Formula & Space group & System & Functional & Remark & Surface energy per unit area [J/m^2] & expt. \\
\hline
rhombohedral Ni$_3$Cu$_2$Ge$_2$ (0001) surface & No. 166 & 12.3 Å thin film & LDA & - & 1.45 & - \\
hexagonal La$_2$Cu$_2$GeSn (11-20) surface & No. 187 & 6.6 Å thin film & PBEsol & - & 1.33 & - \\
NbV4Mn5 & P4/mmm & (110) surface, 8.1 Å film & PBEsol & doubtful & 3.18 & - \\
tetragonal MnZrGe (001) surface & No. 139 & 13.5 Å thin film & HSE06 & doubtful: it includes the strain energy of another functional's geometry & 1.88 & - \\
hcp elemental silver (10-11) surface & - & 10.9 Å thin film & PET-OMAD-S (machine-learned potential) & - & 1.08 & Ag (Fm-3m): mean surface energy = 1.14 J/m² (crystal-vapour) \\
orthorhombic Ni$_3$Fe$_2$Mn (010) surface & No. 38 & 6.9 Å thin film & BEEF-vdW & doubtful: it includes the strain energy of another functional's geometry & 2.09 & - \\
tetragonal Zn$_2$Rh$_5$Ti (100) surface & No. 139 & 3.9 Å thin film & HSE12 & doubtful: it includes the strain energy of another functional's geometry & 2.27 & - \\
orthorhombic K$_2$RbCl$_3$ (010) surface & No. 71 & 9.5 Å thin film & PET-OMAD-S (machine-learned potential) & - & 0.12 & - \\
AlB2 & P6/mmm & (11-20) surface, 9.0 Å film & r²SCAN+D3(BJ) & doubtful: it includes the strain energy of another functional's geometry & 2.50 & - \\
tetragonal Ga$_2$PdPtCa (100) surface & No. 129 & 4.1 Å thin film & HISS & doubtful: it includes the strain energy of another functional's geometry & 1.05 & - \\
tetragonal TiHf$_4$N$_5$ (001) surface & No. 87 & 8.9 Å thin film & r²SCAN & - & 1.64 & - \\
Ba2CdP2 & Cmc21 & (100) surface, 6.7 Å film & r²SCAN & - & 0.86 & - \\
cubic BiZnCu (110) surface & No. 216 & 10.9 Å thin film & PET-OMat-S (machine-learned potential) & - & 0.44 & - \\
monoclinic Ag$_2$MgSiSSe$_3$ (010) surface & No. 8 & 12.2 Å thin film & r²SCAN & - & 0.45 & - \\
orthorhombic Ru$_3$B (110) surface & No. 63 & 13.3 Å thin film & HSE06 & doubtful: it includes the strain energy of another functional's geometry & 3.69 & - \\
orthorhombic Al$_4$FeLa (001) surface & No. 51 & 13.8 Å thin film & SevenNet-l3i5 (machine-learned potential) & - & 0.82 & - \\
tetragonal CuPdHfSi$_2$ (100) surface & No. 119 & 7.5 Å thin film & LDA & doubtful: it includes the strain energy of another functional's geometry & 2.10 & - \\
triclinic Cu$_2$Ag$_7$ (100) surface & No. 2 & 9.6 Å thin film & MACE-MPA-0 (machine-learned potential) & doubtful: a label or description may not fit the structure that was computed & 0.92 & - \\
tetragonal GeSiC (110) surface & No. 109 & 3.6 Å thin film & PBEsol & - & 1.27 & - \\
tetragonal CaBaSb (100) surface & No. 129 & 4.9 Å thin film & r²SCAN & - & 0.38 & - \\
MgSc3Pd2 & P4/mmm & (110) surface, 4.7 Å film & MACE-MPA-0 (machine-learned potential) & - & 1.02 & - \\
tetragonal ZnNiHf$_2$N (100) surface & No. 129 & 11.9 Å thin film & PBEsol & - & 1.80 & - \\
In2Al3Sb5 & Imm2 & (010) surface, 11.1 Å film & HSE06 & - & 0.46 & - \\
MgGeN2 & P21/c & (010) surface, 9.8 Å film & LDA & doubtful: it includes the strain energy of another functional's geometry & 1.62 & - \\